DFT results

Compound	Symmetry	Theory	Net magnetic moment [μB/atom]
rock-salt cesium fluoride	Fm-3m	r2SCAN+rVV10	0.00
Cs3NbO2(O2)2	P-42m	r2SCAN	0.00
CsNa2AuS2	C2/c	HSE06	0.00
BiRbSr	Pnma	r2SCAN+rVV10	0.00